DFT results

The band of the O-H stretch of hydrogen-bonded OH bonded to Si (the higher in wavenumber of 2 such; one mode per cell) at the reacting site before the step O-H* + SiMe3(OMe) → O-SiMe2(OMe)* + CH4 on amorphous SiO2 with 4.1 OH per nm² (1.5 nm² cell) was studied in rev-vdW-DF2 (remark: not checked against measurements; one small patch, and a learned potential made the glass), where its infrared band strength per cell for out-of-plane polarisation equals 0.0 km/mol.